Simulation summary

orthorhombic PrLuSe$_3$ (Cmcm) | DFT (r2SCAN) (remark: 4f moments left out) | net magnetic moment: 0.0 μB per atom
trigonal CsSn$_6$Te$_8$ (P$\bar{3}$), (31$\bar{4}$0) facet | r2SCAN+rVV10 | surface energy: 0.3 J/m²
monoclinic Th$_4$B$_2$C$_4$O (C2/m), (20$\bar{1}$) facet | DFT (r2SCAN) | work function: 3.2 eV
CaLaMg (P4/nmm) | r2SCAN+rVV10 | volume: 34 Å³ per atom
cubic CdZn$_3$O$_4$ (P$\bar{4}$3m) | DFT (r2SCAN) | net magnetic moment: 0.0 μB per atom
cubic Ba$_3$BiO (Pm$\bar{3}$m) | Eliashberg theory (on r2SCAN's linear response, with PBEsol's spin-orbit correction) | Sommerfeld coefficient γ in r2SCAN, with any correction for spin-orbit coupling: 9.45 mJ/(mol K²) | superconducting temperature by anisotropic Eliashberg theory in r2SCAN, with any correction for spin-orbit coupling: 0.2 K | electron-phonon coupling λ: 0.41 | superconducting temperature by isotropic Eliashberg theory: 0.2 K | London penetration depth without defects in r2SCAN, with any correction for spin-orbit coupling: 70 nm | coherence length without defects in r2SCAN, with any correction for spin-orbit coupling: 2255 nm
Mg2Al2Se3S2 (P-3m1) | rev-vdW-DF2 | formation energy: -1.2 eV per atom
Bi3Cu2Sb3O14 (R-3m) | Meep, on r2SCAN | wire-grid extinction ratio at 365 nm: 4.6 dB | wire-grid transmittance at 365 nm: 88 %